Computed values

1. alpha-Si₃N₄, silicon-site cadmium, Wyckoff position 6c, 4-fold coordinated by N, mean distance 1.73 Å, elemental reservoirs: rev-vdW-DF2 with HSE06 band edges (remark: not converged with the cell's size; not checked against measurements) formation energy with the Fermi level at midgap 5.62 eV, energetically most favorable charge state, Fermi level halfway between VBM and CBM -2 e
2. alpha-quartz SiO2 (P3221), B on Si's site next to Sn on Si's site, charge 0, spin 1/2, about C1 symmetry, nucleus: O with 1 B at 1.49 Å and 1 Si at 1.65 Å, 2.1 Å from the atom with the most spin: r²SCAN on HSE06 geometries (remark: in a test radical the isotropic part was over 25% off the all-electron value) ¹⁷O Fermi contact term -59.9 MHz, axial component of the ¹⁷O hyperfine tensor, (A∥ − A_iso)/2 -70.6 MHz
3. hydroxylated α-Al₂O₃(0001) slab carrying 15.3 bridging OH groups per square nanometer of surface, surface O atom (bonded to H and 2 Al, and to Si of the adsorbate; donating 2 H bonds to O; 0.1 Å above the adsorbate-free surface's top heavy atom) beside intact adsorbed SiF2, coverage = 0.73/nm2: PBEsol ΔSCF on r²SCAN+rVV10 geometries (remark: its lab check passed, but had no case like this) O 1s binding energy (referenced to the vacuum level of the adsorbate-free surface, calibrated to one measured line) 536.66 eV, ΔEB(O 1s) relative to the substrate line 2.32 eV
4. AlN(0001) with 3/4 ML of F (1 ML = one per top-layer Al atom), surface Al atom (bonded to 3 N, and to Cl of the adsorbate; 1.7 Å below the adsorbate-free surface's top heavy atom) beside reacted HCl (split into Cl (on Al) and H (on F)), coverage = 1.00/nm2: r²SCAN ΔSCF on r²SCAN+rVV10 geometries (remark: its lab check passed, but had no case like this; the slab has an unscreened polarization field; other products may be lower) Al 2p3/2 XPS shift due to final-state effects, measured from the substrate's own peak 0.16 eV
5. amorphous InGaZnO₄ (a-InGaZnO₄), Zn atom (bonded to 5 O; 3.78 Å from the defect) at an O vacancy holding one H (charge +1; as H on metal; the missing O was bonded to 3 In and 1 Ga; nearest metals Ga at 1.9 Å, In at 2.2 Å, In at 2.4 Å, In at 2.6 Å and Ga at 3.6 Å): LAK on r²SCAN geometries (remark: such values missed their lab check; a learned potential made the glass; the sign means little, as η is near 1) zinc-67 quadrupolar coupling C_Q -13.5 MHz
6. gas-phase reaction BH2(NHtBu) → BH + tBuNH2: CCSD(T)//PBE0-D3(BJ) (remark: not checked against measurements; the saddle lies below the separated products) ΔH^‡(298 K), single step 432.3 kJ/mol
7. bare GaN(10-10), ordered monolayer of the thiol C12H26S (R-SH → RS* + H*, R = dodecyl, H* on a surface anion), 2.43 molecules per nm², 2 per cell: rev-vdW-DF2 number of tail bonds in the gauche conformation 0 per cell, number of adsorbate–surface bonds averaged over the molecules 1 per molecule, average length of the bonds between the molecule's sulfur and surface gallium 2.29 Å
8. gaseous (di-sec-butylamino)silane (SiH3(NsBu2)), C atom (bonded to 3 H and C; C-C 1.52 Å; one of 2 alike), single molecule in vacuum: PBEsol ΔSCF on r²SCAN+rVV10 geometries C 1s photoelectron peak position on a vacuum-referenced binding-energy scale calibrated with one experimental line 290.31 eV, C 1s binding energy shift relative to C bonded to 4 H in gas-phase CH₄ -0.53 eV
9. incorporated water (one molecule, as H2O or two hydroxyls) in amorphous In-Ga-Zn-O with [In]:[Ga]:[Zn] = 5:1:3, at a site beside a void where it rests at charge 0 as two hydroxyls, with O bonded to In at 2.11 Å, Zn at 2.12 Å, In at 2.28 Å, and O bonded to Zn at 2.13 Å, In at 2.28 Å, Zn at 2.37 Å, Zn at 2.50 Å: HSE (remark: a learned potential made the glass; not checked against measurements, and a related check on crystals missed; one site in one model) E(2 OH) − E(intact molecule) -0.93 eV
10. anatase modification of TiO₂, (100) film at +1% biaxial strain, space group Imma, the ideal anatase cell's axes, single domain at 0 K and fixed strain: LDA (remark: the same calculation in r2SCAN+rVV10 missed its lab check) ⟨εs⟩ 46.8, zero-frequency dielectric constant for E ⊥ film plane 48.2, εs along a 48.2, static dielectric constant along b 64.2, c-axis static dielectric constant 28.1
11. polar Pca2₁ phase of ZrO₂ with 3.12 cat.% Zn and compensating vacancies on 1.56% of O sites, biaxially strained (-2%) (111) film, one Zr₃₁ZnO₆₃ special quasi-random supercell, monodomain state, direction 1 the long axis and direction 3 the polar axis, with P measured from fluorite: GGA-PBEsol (remark: not checked against measurements) clamped-film piezoelectric coefficient d33,f along the film normal -3.99 pm/V
12. one O2 molecule on free-standing graphene with a six-atom hole (one ring) whose 6 rim atoms are replaced by O, at the transition state for passing through: r²SCAN+rVV10 harmonic frequency of the adsorbate's highest mode (frozen substrate) 1650 1/cm, 2nd highest harmonic normal-mode frequency of the guest with all host atoms fixed 169 1/cm, 3rd highest harmonic vibrational frequency of the guest (sheet fixed) 162 1/cm, guest harmonic frequency ω (4th highest mode, fixed sheet) 109 1/cm, guest harmonic frequency ω (5th highest mode, fixed sheet) 107 1/cm
13. the gas-phase dissociative ionization e⁻ + SiF(OEt) → SiF⁺ + OEt + 2 e⁻: CCSD(T)//ωB97X-D3(BJ) (remark: not checked against measurements; a structure keeps a stray imaginary mode) reaction threshold energy from thermochemistry at 0 K 12.37 eV
14. interstitial H near the interface of SiO₂ on the polar faces of 4H-SiC, 4.1 Å into the amorphous SiO2 from interface 2, the C face, (000-1), of 4H-SiC against SiO2, bonded to 1 O at charge +1, bonded to 1 Si at charge -1: HSE (remark: one site in one model; this method missed its lab check) spacing of the (q/q−1) and (q+1/q) charge transition levels, U_eff = ε(q/q−1) − ε(q+1/q), at q = 0 -1.65 eV
15. amorphous In₂O₃ (a-In₂O₃), In atom (bonded to 6 O; 3.80 Å from the defect) at interstitial H (charge +1; as a hydroxyl; nearest metals In at 2.6 Å, In at 2.8 Å, In at 2.9 Å, In at 3.2 Å and In at 3.3 Å): r²SCAN (remark: not checked against measurements; a learned potential made the glass; without the cell's charged background, about 0.2 eV higher per unit of positive charge; with the core hole its sign may differ) initial-state chemical shift of the In 1s binding energy from its mean in the defect-free film 0.16 eV, initial-state contribution to the In 1s binding energy shift, referenced to the same atom with no defect present 0.01 eV
16. SrPdSi (P2₁3), geometry optimized at the r²SCAN level: LAK + Boltzmann transport with a constant mean free path (remark: the same calculation in r2SCAN missed its lab check) apparent carrier conc. n_Hall at 295 K (from magnitude of avg. RH) 0.529 ×10²² cm⁻³, μH(295 K) per nm of mean free path 2.84 cm2/V·s
17. Hf(NMe2)4 adsorbed on a free monolayer of MoS2, with one top S in 16 missing, coverage 0.72 per nm², intact: HSE06-D3//r²SCAN+rVV10 (remark: not checked against measurements; the gap nearly closes, so it's sensitive to the cell and method) adsorption energy, negative when adsorption is favourable -1.18 eV
18. freestanding HfO₂ membrane with (001) faces and 6 cation layers, derived from the monoclinic P21/c polymorph, O adatoms bound as peroxide, 2 per 26 Å² on each surface: r²SCAN+rVV10 (remark: not checked against measurements) average Bader charge per cation in cation layer 1 from each surface, both sides averaged 2.61 e, average Bader charge per cation in cation layer 2 from each surface, both sides averaged 2.65 e, average Bader charge per cation in cation layer 3 from each surface, both sides averaged 2.65 e
19. N on O's site in amorphous In-Ga-Zn oxide (In:Ga:Zn = 1:1:2), at an O site originally bonded to Zn at 1.92 Å, Zn at 1.95 Å, In at 2.11 Å: r²SCAN (remark: a learned potential made the glass; not checked against measurements, and a related check on crystals missed; one site in one model; includes a lasting rearrangement of the glass) (+/-) CTL above the VBM 0.98 eV
20. gaseous CHF2⁺, singlet, cation of: difluoromethyl radical: ωB97X-D3(BJ) C–H distance 1.099 Å, C(center)–F(ligand) distance 1.233 Å, ∠F–C–F 118 degrees, F–C–H angle 121 degrees
21. AsS + S⁺ + 2e⁻ channel in the electron ionization of gas-phase AsS₂: CCSD(T)//ωB97X-D3(BJ) (remark: not checked against measurements) reaction threshold energy from thermochemistry at 0 K 12.77 eV
22. the reaction Al(acac)I* → Al(acac)* + I* on Al/Rh-terminated RhAl(110), acac: acetylacetonate: harmonic transition-state theory on RPBE//rev-vdW-DF2 (remark: a pose with a barely broken bond is lower; an earlier saddle may be higher) log10 of the forward rate coefficient in s⁻¹ at 200 °C 13.0, log10 of the forward rate coefficient in s⁻¹ at 300 °C 13.1, log10 of the forward rate coefficient in s⁻¹ at 400 °C 13.1
23. oxygen vacancy with 2 adjacent Hf replaced by 2 Al near the interface between amorphous HfO₂ and amorphous InGaZn₄O₇, z = 0.2 Å into amorphous HfO₂, with z = 0 at interface 1: HSE (remark: one site in one model; shallow levels aren't counted; includes a wider rearrangement of the stack) equilibrium charge state over the entire bandgap of amorphous InGaZn₄O₇ 0.00 e
24. otherwise H-covered Si(001)-2×1, band of the Si-Cl stretch of Cl bonded to Si (2 modes per cell) at the reacting site after the step SiH2Cl2(g) → SiH2Cl* + Cl* (at the two atoms of one dimer (bare Si and bare Ge)), 2.4 nm² cell: r²SCAN+rVV10 (remark: the product may have lower forms) min. harmonic freq. in the band 522 1/cm, harmonic frequency ω of the band's highest-frequency mode 548 1/cm, harmonic vibrational wavenumber for light polarised along the surface normal 548 1/cm, IR frequency in the harmonic approximation, with the E-field along the surface 530 1/cm
25. loss of one F atom from adsorbed CH₃F to the surface, forming CH₃* and F*, on Si-terminated TaSi₂(101̄2): r²SCAN+rVV10//rev-vdW-DF2 (remark: the same calculation in rev-vdW-DF2 missed its lab check) forward activation barrier from the adsorbed reactant 0.76 eV, TS energy vs. gas-phase reactant 0.53 eV
26. surface reaction SiH₂OC(CF₃)(CHC(CF₃)(O))(ads) → hfac(ads) + SiH₂(ads) on Ir(211), hfac: hexafluoroacetylacetonate: harmonic transition-state theory on rev-vdW-DF2 (remark: this method missed its lab check on barriers) lg(k_rev/s⁻¹) at 300 °C, site-normalised, unit coverages 2.1
27. Hf₀.₅Zr₀.₅O₂:La,Ga (antipolar Pbca, La = 6.25% of cations, Ga = 6.25% of cations, compensating V_O = 3.12% of O sites), σ = 0, single SQS configuration, Hf₁₄Zr₁₄La₂Ga₂O₆₂: r²SCAN+rVV10 (remark: not checked against measurements) energy relative to the polar o-phase (Pca2_1) -3.6 meV per formula unit
28. ring-closed C(CHCH₃)CHCHCHCH adsorbed on the silicon-terminated (111) face of NiSi₂: detailed balance with unit sticking on r²SCAN+rVV10//rev-vdW-DF2 (remark: the same calculation in rev-vdW-DF2 missed its lab check on binding energies) log10(k_des/s⁻¹) at 200 °C -6.5, log10(k_des/s⁻¹) at 300 °C -2.1, log10(k_des/s⁻¹) at 400 °C 1.0
29. pseudomorphic Nb on monolayer WSe2: r²SCAN+rVV10 minimum principal heteroepitaxial strain from its own bcc (110) lattice (positive for tension) 0.2 %, maximum in-plane principal strain of the pseudomorphic layer relative to its own bcc (110) (positive if stretched) 22.7 %, coherency strain relative to fcc (111) with the same volume per atom (tensile positive) 12.4 %
30. production of OH⁻ plus WF by dissociative attachment of a free electron to vapor-phase WF(OH): r²SCAN-D4//ωB97X-D3(BJ) (remark: not checked against measurements; a ground state's spin is unsure) reaction threshold energy from thermochemistry at 0 K 3.34 eV
31. Ru(101̄5): C₂H₆* → 2 CH₃*: r²SCAN+rVV10//rev-vdW-DF2 (remark: not checked against measurements) ΔE_rxn (species adsorbed separately) -0.66 eV
32. S at the asymmetric 60° grain boundary (-9 3 4)/(-5 -1 20) in C11b MoSi2, lowest arrangement found, 3.32 solute atoms per nm²: r²SCAN + Landauer transport (remark: this method missed its lab check on pure metals' clean boundaries; the solute changed the boundary's structure; a lower structure may exist; sensitive to the cell, as the crystal has few channels) RA_doped − RA_clean 18.2 fΩ m², RA product 39.2 fΩ m², mean electron reflectance with the (9̄ 3 4) grain as the incident side 81.9 %, mean electron reflectance with the (5̄ 1̄ 20) grain as the incident side 84.6 %, Landauer conductance per unit cross-sectional area 0.02122 ×10¹⁵ S/m²